Simulation summary

Formula; Space group; Case; Functional; Result
AlN (aluminum nitride); -; substitutional Y on the Al site next to substitutional Mg on the Al site, charge 0, spin 1/2, about Cs symmetry; PBEsol on HSE06 geometries; "total spin-up minus spin-down population of the Al atoms 0.02 electrons; total spin-up minus spin-down population of the Mg atoms 0.00 electrons; total spin-up minus spin-down population of the N atoms 0.94 electrons; total spin-up minus spin-down population of the Y atoms 0.04 electrons"
alpha-Al2O3; R-3c; Co on Al's site, charge -2, spin 1, about C3 symmetry; HSE06 hybrid DFT; "total spin-up minus spin-down population of the Al atoms -0.01 electrons; total spin-up minus spin-down population of the Co atoms 1.89 electrons; total spin-up minus spin-down population of the O atoms 0.12 electrons"